Computed values

r²SCAN gives H at the Σ3 (112)[1-10] symmetric tilt grain boundary in fcc Ir (most stable interstitial site, one solute atom per 0.72 nm²) (remark: this method missed its lab check) a solute binding energy relative to an interstitial site in bulk Ir, negative if bound of -0.71 eV.